With PBE, we obtain for V$_{\mathrm{As}}^{0}$ (next to 3 Mg and 1 Sn) in rhombohedral SnMgAs$_2$ (R3m, rhombohedral) (28 atoms per supercell) (remark: doubtful: the average over energy may be far from the value at the Fermi level itself, and can even change the other way) a density of states within about 0.4 eV of the Fermi level of 0.131 states/eV per atom.